DFT results

Calculations on a neutral In vacancy in HfPd6In (P4/mmm) (32-atom cell, from the pure elements) with r2SCAN yield an E<sub>f</sub> of 3.52 eV.
With HSEsol, we obtain for the (100) surface of Ag2CuSnSe4 (I-4) (14.7 Å film) a DOS within ~0.2 eV of E<sub>F</sub> of 0.361 states/eV per atom.
Calculations on the neutral point defect Si<sub>C</sub> (site 3 of 3) in SiC (Imm2) (30-atom cell) with GFN1-xTB (tight binding) yield a DOS within ~0.4 eV of E<sub>F</sub> of 0.152 states/eV per atom.
Calculations on the (100) surface of TiNiCu2 (P4/nmm) (9.2 Å film) with PBEsol yield a DOS within ~0.2 eV of E<sub>F</sub> of 0.740 states/eV per atom.
Calculations on Ni substituting for Pt (site 1 of 4) in Mg2ZrPt9 (P4/mmm) (1 in 18) with HSE06 yield a substitution energy of 0.87 eV.
With r2SCAN, we obtain for Mo<sub>5</sub>Ta<sub>4</sub> (Fmmm) a ΔE<sub>f</sub> of -0.14 eV atom⁻¹.
Calculations on the neutral point defect v<sub>Au</sub> (site 3 of 7) in Au<sub>13</sub>Pd<sub>3</sub> (Amm2) (32-atom cell) with r2SCAN yield a DOS within ~0.4 eV of E<sub>F</sub> of 0.305 states/eV per atom.
With HSE06, we obtain for the neutral point defect Cd<sub>i</sub> in Hg<sub>2</sub>CdSeTe<sub>2</sub> (Cm) (36-atom cell) (remark: doubtful) a total magnetic moment per cell of 0.250 Bohr magnetons and a maximum site-projected spin moment of 0.081 Bohr magnetons.
Calculations on a (110)-oriented surface of GaIrRuCr (F-43m) (8.4 Å film) with r2SCAN (remark: not the ground state; doubtful) yield a specific surface energy of 2.42 J m-2.
Calculations on a (100)-oriented surface of Bi<sub>4</sub>Ni (P4/nbm) (6.5 Å film) with PBEsol yield a DOS within ~0.2 eV of E<sub>F</sub> of 0.622 states/eV per atom.
Calculations on the point defect Cl<sub>Se</sub> (site 4 of 4) in NbMo<sub>2</sub>VSe<sub>8</sub> (P-6m2) (1 in 24) with r2SCAN (remark: doubtful: it includes the strain energy of another functional's geometry) yield a substitution energy of -1.08 eV.
With r2SCAN, we obtain for Cu substituting for Cd (site 1 of 2) in Mg5Cd3S8 (P-4) (1 in 6) a total magnetic moment per cell of 1 Bohr magnetons and a maximum site-projected spin moment of 0.417 Bohr magnetons.
With r2SCAN+rVV10, we obtain for a (100)-oriented surface of Pb<sub>4</sub>SSe<sub>3</sub> (P2<sub>1</sub>/m) (8.6 Å film) an ionization potential of 4.77 eV.
With r2SCAN, we obtain for CuInTe2 (Pmn21) a cell parameter a of 4.426 Å, a b of 8.871 Å, a unit-cell edge length c of 6.208 Å, a theoretical density of 5.907 g/cm^3, a mean nearest-neighbour distance of 2.634 Å and a minimum interatomic distance of 2.575 Å. Measurements on CuInTe2 (chalcopyrite, I-42d) find a density of 6.1 g/cm³.
With PBEsol, we obtain for a (100)-oriented surface of CoCr<sub>8</sub> (I4/mmm) (8.4 Å film) (remark: doubtful) a DOS within ~0.2 eV of E<sub>F</sub> of 1.126 states/eV per atom, a spin polarisation of the electronic states near the Fermi level of -2.53 % and a maximum site-projected spin moment of 2.313 Bohr magnetons.
With r2SCAN, we obtain for a (001)-oriented surface of TaBa<sub>2</sub>Li<sub>3</sub>N<sub>4</sub> (C2/c) (19.2 Å film) an ionization potential of 3.02 eV.
Calculations on BaPtCu (P-6m2) with HSE12 yield a DOS within ~0.4 eV of E<sub>F</sub> of 0.272 states/eV per atom.
With HSE06, we obtain for a (110)-oriented surface of PbRa<sub>2</sub>TeO<sub>6</sub> (Fm-3m) (12.3 Å film) an ionization potential of 5.63 eV.
Calculations on the (100) surface of PtNi2Ga (I-4m2) (7.5 Å film) with PBEsol yield a work function Φ of 5.01 eV.
Calculations on BaLi<sub>2</sub>SiTe<sub>4</sub> (I-42m) with PET-MAD-S 1.6 (machine-learned potential) yield a lowest zone-center optical phonon frequency (negative if imaginary) of 47.06 1/cm.
With PBEsol, we obtain for a (110)-oriented surface of MoNb<sub>2</sub>Ti (F-43m) (6.8 Å film) a specific surface energy of 2.36 J m-2.
Calculations on a (100)-oriented surface of GaIn<sub>2</sub>As<sub>3</sub> (Cmc2<sub>1</sub>) (8.2 Å film) with r2SCAN yield a specific surface energy of 0.51 J m-2.
With mBEEF, we obtain for the (001) surface of Na2Cu2ZrS4 (C2/m) (13.0 Å film) a computed bandgap energy of 0.39 eV.
With r2SCAN, we obtain for the neutral point defect Ga<sub>i</sub> in GaNbTiC (P6<sub>3</sub>mc) (32-atom cell, from the pure elements) an E<sub>f</sub> of 1.25 eV.